DFT results

Task: estimate the r²SCAN result for SrMg₂P₂O₈ (P3̄).
Answer: electron effective mass m* 0.51 m0

Task: estimate the HSEsol result for Pb₃WO₆ (C2/m).
Answer: electron effective mass m* 0.56 m0

Task: estimate the DFT-LDA result for NbRhGe (F4̄3m).
Answer: electron effective mass m* 0.18 m0

Task: estimate the MS1 result for Ba₂SeS₂ (Cmc2₁) (remark: doubtful).
Answer: electron effective mass m* 0.53 m0

Q: What does r²SCAN give for Pb6ZnTe7 (I4/mmm)?
A: The electron effective mass m* is 0.18 m0.

Q: What does r²SCAN+rVV10 give for ordered KCaI₀.₅Br₂.₅ (P1)?
A: The electron effective mass m* is 0.37 m0.

Q: What does r²SCAN+D3(BJ) give for AgHSe (Aem2)?
A: The electron effective mass m* is 0.33 m0.

Task: estimate the DFT-LDA result for Mg3BeC8 (Immm).
Answer: electron effective mass m* 0.42 m0

Q: What does r²SCAN give for Lu5ScWO12 (P1) (remark: doubtful)?
A: The electron effective mass m* is 3.09 m0.

Task: estimate the GGA-PBEsol result for Rb4SSe (P4/mmm).
Answer: electron effective mass m* 0.32 m0

Q: What does MS1 give for Y2HfZrN2O4 (C2)?
A: The electron effective mass m* is 0.63 m0.

Q: What does r²SCAN give for AgCuCdGeSe2S2 (C2)?
A: The electron effective mass m* is 0.09 m0.